First-principles data

Formula, Case, Theory, Remark, Principal value of A(⁶³Cu) closest to zero [MHz], ⁶³Cu principal hyperfine coupling constant (intermediate in magnitude) [MHz], ⁶³Cu hyperfine A-tensor eigenvalue with the largest absolute value [MHz], Core spin-polarization contribution to A_iso(⁶³Cu) [MHz]
alpha-aluminum oxide, "Cu interstitial paired with a Ca substitutional on Al, charge +1, spin 1/2, about C1 symmetry, nucleus: Cu with 6 O at 1.86 to 2.03 Å and 2 Al at 2.23 to 2.27 Å, part of the defect and with the most spin", HSE06, "transition-metal guests' couplings missed their lab check; much of the isotropic part may be the PAW potential's error; the orbital term is left out, and may be large", 368, -432, -536, -209